formula	symmetry	system	functional	remark	result
K2CuAs	Cmcm	-	DFT-PBE	-	volume per atom 28.8 Å3/atom
rhombohedral HfZrRu2Sb2	R3m	(11-20) facet, d_slab = 6.6 Å	DFT-PBEsol	doubtful: the cell's symmetry or starting geometry may have kept it from a lower structure	WF 4.02 eV